The band of the symmetric Ge-Si stretch of SiH2 bonded to two Ge (one mode per cell) at the reacting site after the step SiH2(g) → SiH2* (at neighbouring atoms of two dimers in one row (bare Ge and bare Ge)) on clean Si(001)-(2×1) surface (slab model with a cell area of 2.4 nm²) was studied in r²SCAN+rVV10 (remark: the product may have lower forms; less sure, as it couples to atoms that were held), where its share of the named motion in the band equals 74 %. Ir(cod)Cp adsorbed on Ir(111) (cod: 1,5-cyclooctadiene) was studied in optB88-vdW//rev-vdW-DF2 (remark: the same calculation in rev-vdW-DF2 missed its lab check), where its formation energy (against Ir(cod)Cp(g)) equals -1.28 eV and its formation energy (against Ir(s), CH4(g) and H2(g)) equals 13.04 eV. Within a collision-limit estimate on ωB97M-V//PBE0-D3(BJ), the gas-phase reaction Ba(thd)2 → Ba(thd) + thd (thd: 2,2,6,6-tetramethyl-3,5-heptanedionato) (remark: not checked against measurements) is found to have a log10 of an upper bound on the high-pressure rate constant in s⁻¹ (200 °C) of -32.9, a log10 of an upper bound on the high-pressure rate constant in s⁻¹ (300 °C) of -23.4 and a log10 of an upper bound on the high-pressure rate constant in s⁻¹ (400 °C) of -16.7. BCl2⁻ formation through loss of neutral NH3 in DEA to gaseous BCl2(NH3) was studied in B2GP-PLYP-D3(BJ)//ωB97X-D3(BJ) (remark: not checked against measurements), where its thermochemical threshold energy at 0 K equals -0.18 eV. Within rev-vdW-DF2, the surface reaction Al(acac)(CH3)2(ads) → Al(CH3)2(ads) + acac(ads) on IrAl(110) with Al/Ir termination (acac: acetylacetonate) (remark: this method missed its lab check; a bond is so stretched that an adsorbate may be little more than its pieces; the saddle has no imaginary mode on a rigid slab; the barrier may be far too high, as the path may not begin at the reactant's lowest pose; DFT didn't follow the whole path) is found to have an activation barrier from the adsorbed reactant of 1.26 eV. rutile TiO2 with 6 Ti replaced by Zr in a supercell of 8 formula units (single SQS, zero stress, space group Cm, ideal rutile axes with a ≤ b) was studied in DFT-LDA (remark: the same calculation in r2SCAN+rVV10 missed its lab check; the cell is polar, so this may be a frozen ferroelectric's response; undoped rutile TiO2 comes out much too soft), where its soft-mode frequency along a equals 170 cm-1, its soft-mode frequency along b equals 170 cm-1, its soft-mode frequency along c equals 269 cm-1, its soft-mode share of the ionic permittivity along a equals 0.28, its soft-mode share of the ionic permittivity along b equals 0.28 and its soft-mode share of the ionic permittivity along c equals 0.55. the C + Ru system (two neutral atoms in free space) (lowest electronic state found, interaction energy divided by the bare nuclear Coulomb repulsion) was studied in scalar-relativistic r²SCAN (remark: not checked against measurements), where its screening function (0.15 Å apart) equals 0.344, its screening function (0.2 Å apart) equals 0.270, its screening function (0.25 Å apart) equals 0.215, its screening function (0.3 Å apart) equals 0.169, its screening function (0.35 Å apart) equals 0.134 and its screening function (0.4 Å apart) equals 0.107. Within GGA-PBEsol, Pd_4 on clean AlN(10-10) (no reaction with the surface) (remark: the same calculation in r2SCAN+rVV10 missed its lab check) is found to have an energy of the heaped or upright form less the flat-lying form of 0.06 eV. Within r²SCAN + Landauer transport, the Σ19 (331)[1-10] symmetric tilt grain boundary in CsCl-type RhAl (remark: this method missed its lab check on pure metals' clean boundaries) is found to have a specific resistance of 3.81 fΩ m², a mean electron reflection probability of 61.4 % and a Landauer conductance per area of 0.1614 ×10¹⁵ S/m². An In atom (bonded to 6 O; 2.46 Å from the defect) at interstitial H (charge -1; as H on metal; nearest metals In at 1.8 Å, In at 2.2 Å, In at 2.5 Å, In at 3.0 Å and In at 3.1 Å) in amorphous In-Ga oxide (In:Ga = 3:1) was studied in HSE06 on r²SCAN geometries (remark: such values missed their lab check, which had only other elements; a learned potential made the glass; usually not the lowest form at this charge), where its quadrupole coupling C_Q of ¹¹⁵In equals -198 MHz. one Ni atom on free-standing monolayer 1H-WSe2 with a vacancy of one W and all its six Se neighbours (where it lands, in a periodic sheet of 74 atoms) was studied in r²SCAN+rVV10, where its highest filled level relative to the vacuum (on the atom's side) equals -5.31 eV and its lowest empty level relative to the vacuum (on the atom's side) equals -5.02 eV. A substitutional magnesium impurity at the aluminum site neighboring a substitutional fluorine impurity at the oxygen site in corundum (alumina) (ground-state structure at each charge state q) was studied in HSE (remark: not checked against measurements), where its lowest principal value of the elastic dipole (positive if it expands the crystal) (charge 0) equals 5.8 eV, its middle principal value of the elastic dipole (positive if it expands the crystal) (charge 0) equals 7.2 eV and its highest principal value of the elastic dipole (positive if it expands the crystal) (charge 0) equals 10.4 eV.